Computed values

[r2SCAN+rVV10] single Ti atom adsorbed on the Cu(100) surface at a biaxial tensile strain of 1.5%: distance to the nearest Cu atom (at the easiest hop's saddle) = 2.37 Å, height above the clean surface's outermost atom (at the easiest hop's saddle) = 1.79 Å, Bader charge (at the easiest hop's saddle) = 0.93 e, magnitude of its Hirshfeld spin moment (at the easiest hop's saddle) = 1.92 μB